Computed values

## NiPd5Si3 (space group Amm2)
r2SCAN meta-GGA results
remark: doubtful: the cell and its end members may not have kept one structure
energy of mixing from Pd2Si and Ni2Si in the P-62m structure: 54.57 meV/atom